crystal; symmetry; case; theory; remark; result
OH-terminated α-cristobalite SiO₂(101) with 4.9 single Si-OH groups per nm²; -; "band of the rock of CH3 bonded to C (mixed with the C-C stretch of CH3 bonded to C; 2 modes per cell) at the reacting site before the step O-Ru(EtCp)* + N2H4 → O-Ru(NHNH2)* + EtCpH (earlier: Ru(EtCp)(dmpd) binds at O-H and loses dmpd as Hdmpd; dmpd = 2,4-dimethylpentadienyl), A_cell = 1.6 nm²"; rev-vdW-DF2; such values missed their lab check in r2SCAN+rVV10; harmonic freq. (intensity-weighted avg.) 1058 cm⁻¹
wurtzite aluminium nitride; P6₃mc, #186; carbon atom occupying an aluminum lattice site (C(Al)), charge 0, Cs symmetry, local vibrational mode: the highest of 3; HSE06 at r2SCAN's lattice; -; ω_harm 1020 cm⁻¹
β-Si₃N₄(0001) functionalized with NH₂ at 6.0/nm² and NH at 6.0/nm²; -; "band of the bend of NH bonded to two Si (the 4th highest in wavenumber of 4 such; one mode per cell) at the reacting site after the step N-H* + SiCl4 → N-SiCl3* + HCl, A_cell = 1.5 nm²"; rev-vdW-DF2; "such values missed their lab check in r2SCAN+rVV10; the product may have lower forms"; harmonic vibrational wavenumber ν̃ 953 cm⁻¹
monoclinic HfO2; P21/c; Si on Hf's site next to Si on Hf's site, charge +1, C1 symmetry, local vibrational mode: the highest of 2, mainly a stretch of O-Si; PBEsol at r2SCAN's lattice; its lab check passed, but had no case like this; harmonic vibrational frequency (96-site supercell, single k-point) 906 cm⁻¹